Calculated properties

CsCNSe in Pnma was studied in HSE06@PBE, where its calculated smallest direct gap equals 4.870 eV. Sc4AlN5 in R-3m was studied in DFT-PBE, where its elastic constant C33 equals 444.8 GPa, its elastic constant C44 equals 137.9 GPa, its Poisson's ratio (Hill average) equals 0.214, its longitudinal speed of sound in a polycrystal equals 9.748 km/s, its transverse speed of sound in a polycrystal equals 5.883 km/s and its elastic Debye temperature equals 872.8 K.